DFT results

crystal & case & theory & remark & energy of the initial state relative to the neutral passivated site alone and H2O in the gas [eV] & energy of the transition state relative to the neutral passivated site alone and H2O in the gas [eV] & energy of the final state relative to the neutral passivated site alone and H2O in the gas [eV] \\
\hline
Ga dangling bond with two As and one O back-bond near the Al2O3/cation-terminated In0.5Ga0.5As(001) interface & 0.5 Å into the In0.5Ga0.5As from interface 2, the lower cation-terminated (001) face of In0.5Ga0.5As against Al2O3, total charge 0, reaction: Ga-Cl + H2O → Ga-OH + HCl & HISS & one path at one site in one model; not checked against measurements & 0.53 & 2.20 & 2.10 \\